| formula | space group | functional | calculated band gap [eV] | measured |
|---|---|---|---|---|
| ferroelectric LiTaO3 | R3c | PBE0@PBE | 6.34 | band gap = 4.7 eV |